First-principles data

[LDA] CaSr2As2 (P-3m1): lowest zone-center optical phonon frequency (negative if imaginary) = 90.18 cm-1
[r²SCAN] Rb2TlCO3F (P21/m): calculated band gap E_g = 4.11 eV
[GGA-PBEsol] rhombohedral Ga2Al5P4As3 (R3m): formation energy from the elements = -0.47 eV per atom
[PET-OMAD-S (machine-learned potential)] KRbAl2Se4 (Pm): formation energy from the elements = -1.09 eV per atom
[SevenNet-0 (machine-learned potential)] tetragonal SrCo2Ga2 (I4/mmm) (remark: without LO-TO splitting): highest phonon wavenumber at q = 0 (without LO–TO splitting) = 268 cm-1
[LDA (VWN)] tetragonal ZrAg5 (P4/mmm): N(E) within ~0.2 eV of E_F = 0.479 states/eV per atom
[EAM (force field)] tetragonal MgMoPt6 (P4/mmm) (remark: without LO-TO splitting): highest phonon wavenumber at q = 0 (without LO–TO splitting) = 361 cm-1
[PET-OMAD-S (machine-learned potential)] hexagonal InSnSb (P6_3mc), ε_[0001] = +1.2%, uniaxial: lowest zone-center optical phonon frequency (negative if imaginary) = 47.55 cm-1
[r²SCAN] zinc-blende aluminium phosphide, ε_[111] = +1.2%, uniaxial: volume per atom = 20.7 Å^3/atom
[GGA-PBEsol] orthorhombic CaLaPdZn2 (Imm2), +2.4% (100) biaxial strain: volume per atom = 22.4 Å^3/atom
[PET-OMAD-S (machine-learned potential)] orthorhombic Be4Se3S (Amm2): volume per atom = 17.0 Å^3/atom
[GGA-PBEsol] rhombohedral Sc2YGaN4 (R3m): Debye temperature from elastic wave velocities = 633.0 K